At the mBJ level, rhombohedral Cs4ZnP2 (R-3m, No. 166) shows an electron effective mass of 0.40 electron masses. At the PBEsol level, tetragonal BeCdGe2P4 (I-4, No. 82) shows an electron effective mass of 0.25 electron masses. According to rVV10, Mg2HgI6 (C2/m) (remark: doubtful) has an electron effective mass of 0.99 electron masses. At the PBEsol level, Ag2CdSnBr6 (R3) (remark: doubtful) shows an electron effective mass of 0.55 electron masses. At the r²SCAN level, InAl4P2As3 (R3m) shows an electron effective mass of 0.34 electron masses. According to TASK, monoclinic Hf2ZrS2Se4 (C2/m, No. 12) (remark: doubtful) has an electron effective mass of 0.57 electron masses. According to HSE06+D3(BJ), monoclinic Se2PtS6 (C2/m, No. 12) has an electron effective mass of 0.43 electron masses. According to SCAN+rVV10, orthorhombic MgPb2S3 (Immm, No. 71) has an electron effective mass of 0.26 electron masses. At the SCAN+rVV10 level, rhombohedral TlKF2 (R-3m, No. 166) shows an electron effective mass of 0.62 electron masses. At the PBEsol level, triclinic RbLi2BiBr3Cl3 (P1, No. 1) shows an electron effective mass of 0.88 electron masses. According to PBEsol, tetragonal YIn2GaN4 (P-42m, No. 111) has an electron effective mass of 0.15 electron masses. At the PBEsol level, tetragonal Ga4P2AsSb (I-4, No. 82) shows an electron effective mass of 0.06 electron masses. At the rVV10 level, triclinic In3Ga3SeS2Te3 (P1, No. 1) (remark: doubtful: the gap is so narrow that the bands may be inverted) shows an electron effective mass of 0.19 electron masses. According to LDA, trigonal Ga5Al3Sb8 (P3m1, No. 156) (remark: doubtful: the gap is so narrow that the bands may be inverted) has an electron effective mass of 0.06 electron masses. At the r²SCAN level, monoclinic Y2Ag2TeSSe2 (Cm, No. 8) shows an electron effective mass of 0.48 electron masses. According to HSE06, rhombohedral GaAl6As7 (R3m, No. 160) has an electron effective mass of 0.32 electron masses.